Compound	Space group	System	Method	Average volume per atom [Å³ per atom]
V-Fe compound V3Fe4	I4/mmm	-1% isotropic strain within the (001) plane	PET-OMat-S (machine-learned potential)	12.0
Co1 Cu2 La2 Ni1 Si4	P4mm	+1.5% isotropic strain within the (110) plane	r2SCAN	16.7